formula & symmetry & case & theory & ratio of the best axis's peak power factor with holes at 300 K by AMSET to the worst axis's at that doping \\
\hline
RbKPtTe2 & Imm2 & temperature: 300, bands: hse06, carriers: holes, doping: 19 & AMSET (r2SCAN's bands fitted to HSE06's, with spin-orbit coupling) & 209.0 \\